formula & symmetry & case & functional & remark & energy barrier [eV] \\
\hline
Ru & P63/mmc & jump of one solute Ta atom into a neighboring Ru vacancy, 2.7 Å jump with fractional vector 1, 1, 0 & r²SCAN & not checked against measurements & 1.64 \\